First-principles data

| Crystal | System | Method | Remark | Result |
|---|---|---|---|---|
| otherwise H-covered Si(001)-2×1 | band of the umbrella of SiH3 bonded to Si (one mode per cell) at the reacting site after the step Si2H6(g) → Si2H5* + H* (at the two atoms of one dimer (bare Si and bare Ge)), 2.4 nm² cell | r2SCAN+rVV10 | not checked against measurements; the product may have lower forms | IR intensity per cell with the field normal to the surface 3.8 km/mol |
| α-cristobalite SiO₂(101) surface with 4.9 single silanol groups per nm² | band of the antisymmetric N-C stretch of CH2 bonded to C and N (mixed with the rock of CH3 bonded to C; rock of CH2 bonded to C and N; one mode per cell) at the reacting site after the step O-SiMe3* + SiH2(NEt2)2 → O-SiH2(NEt2)* + SiMe3(NEt2) (earlier: SiMe3(NMe2) binds at O-H and loses NMe2 as HNMe2), 1.6 nm² surface cell | rev-vdW-DF2 | not checked against measurements; the product may have lower forms | IR intensity per cell with the field normal to the surface 62 km/mol |
| β-Si₃N₄(10-10) (NH₂: 4.5 nm⁻², NH: 4.5 nm⁻²) | band of the Hf-N stretch of N bonded to two C and Hf (mixed with the rock of CH3 bonded to N; 2 modes per cell) at the reacting site after the step N-H* + Hf(NMe2)4 → N-Hf(NMe2)3* + HNMe2, 1.3 nm² surface cell | PBEsol | not checked against measurements; the product may have lower forms; less sure, as it couples to atoms that were held; rough, from few k-points | absolute IR intensity A per cell (E ∥ surface, both directions summed) 47 km/mol |
| 2×1 Ge(001) surface (clean except at the reaction site) | band of the bend of GeH bonded to three Ge (2 modes per cell) at the reacting site before the step I* + H* → HI(g) (at facing atoms of two dimer rows (Ge-I and Ge-H)), 2.6 nm² surface cell | PBEsol | not checked against measurements | IR intensity per cell with the field normal to the surface 0.1 km/mol |
| hydroxylated α-Al₂O₃(0001) surface with 15.3 bridging OH groups per nm² | band of the bend of CH bonded to two C and Ru (mixed with the bend of OH bonded to two Al; the 5th highest in wavenumber of 5 such; 6 modes per cell) at the reacting site after the step O-H* + RuCp2 → O-Ru(C5H5)* + CpH, 1.4 nm² surface cell | PBEsol | not checked against measurements; the product may have lower forms; rough, from few k-points | absolute IR intensity A per cell (E ∥ surface, both directions summed) 360 km/mol |
| clean Ru(0001) surface | band of the antisymmetric C-H stretch of CH3 bonded to Si (2 modes per cell) at the reacting site after the step SiHMe3 → SiMe3* + H*, 1.0 nm² surface cell | rev-vdW-DF2 | not checked against measurements; the product may have lower forms | IR intensity per cell with the field normal to the surface 2.4 km/mol |
| bare Mo(110) | band of the antisymmetric stretch of H bonded to Mo and Si (mixed with the symmetric stretch of H bonded to Mo and Si; 2 modes per cell) at the reacting site after the step SiH4 → SiH3* + H*, 1.1 nm² cell | PBEsol | not checked against measurements; the product may have lower forms | IR intensity per cell with the field normal to the surface 1.3 km/mol |
| bare monoclinic ZrO2(-111) | band of the rock of CH3 bonded to Si (the higher in wavenumber of 2 such; 3 modes per cell) at the reacting site after the step SiMe3(NMe2) → SiMe3* + NMe2*, 1.3 nm² cell | r2SCAN+rVV10 | not checked against measurements; the product may have lower forms | IR intensity per cell with the field normal to the surface 6.3 km/mol |
| amorphous InGaZnO₄ with 6.9 OH/nm² | band of the twist of CH2 bonded to C and O (3 modes per cell) at the reacting site after the step O-H* + Si(OEt)4 → O-Si(OEt)3* + EtOH, 1.2 nm² surface cell | PBEsol | not checked against measurements; one small patch, and a learned potential made the glass; the product may have lower forms; rough, from few k-points | absolute IR intensity A per cell (E ∥ surface, both directions summed) 22 km/mol |
| bare Rh(111) | band of the umbrella of CH3 bonded to two Rh (one mode per cell) at the reacting site before the step Me* + H* → CH4 (earlier: CH4 dissociates at a bond to H), 1.0 nm² cell | rev-vdW-DF2 | not checked against measurements | IR intensity per cell with the field normal to the surface 3.1 km/mol |
| HfO₂(-111) (monoclinic, clean surface) | band of the antisymmetric Hf-O stretch of O bonded to three Hf and Mo (one mode per cell) at the reacting site after the step MoCl5 → MoCl4* + Cl*, 1.3 nm² surface cell | PBEsol | not checked against measurements; the product may have lower forms; less sure, as it couples to atoms that were held | IR intensity per cell with the field normal to the surface 0.2 km/mol |
| clean Ir(111) surface | band of the twist of CH2 bonded to C and Ir (mixed with the rock of CH3 bonded to C; one mode per cell) at the reacting site after the step ZnEt* → Zn* + Et* (earlier: ZnEt2 dissociates at its bond to Et), 1.0 nm² surface cell | rev-vdW-DF2 | not checked against measurements; the product may have lower forms | IR intensity per cell with the field normal to the surface 0.1 km/mol |